Simulation summary

Crystal & Space group & System & Functional & Result \\
\hline
FePdAl2 & P4/mmm & - & HSE06 hybrid DFT & elastic-constant Debye temperature TD 551.9 K \\
In2Ga2BAs5 & I-4m2, tetragonal & +3% [110] uniaxial strain & PET-OMAD-S (machine-learned potential) & lowest q = 0 optical phonon frequency ν_opt (minus sign if imaginary) 45.05 cm-1 \\
CdAlSbS & R3m & - & MACE-MPA-0+D3(BJ) (machine-learned potential) & second-order elastic constant C44 15.61 GPa; νH 0.361; longitudinal sound speed in the polycrystalline material 4.058 km/s; transverse acoustic velocity vT in polycrystalline form 1.894 km/s; elastic-constant Debye temperature TD 212.3 K \\
LuAl2N3 & Imm2, orthorhombic & - & DFT (PBEsol) & volume per atom 12.2 Å³ per atom \\